Calculated properties

[DD-PBE0 on HSE06 geometries] alpha-quartz GeO2 in P3121, Y on Ge's site, charge +1, spin 1, about C1 symmetry, nucleus: Ge with 4 O at 1.73 to 1.78 Å, 1.78 Å from the atom with the most spin (remark: a lower, rearranged state exists; the ground state is unsure; the isotropic part lacks core polarization): isotropic ⁷³Ge hyperfine coupling a = 12.6 MHz, axial ⁷³Ge hyperfine coupling b (A∥ = a + 2b) = -0.28 MHz
[r2SCAN+rVV10] CuInP2S6-type monolayer of AgBiP2S6, relaxed from a polar start, dipole up (remark: not checked against measurements; it has no polar well): thickness between its outer atomic planes = 3.44 Å, electrostatic potential step (vacuum above minus below) = 0.021 V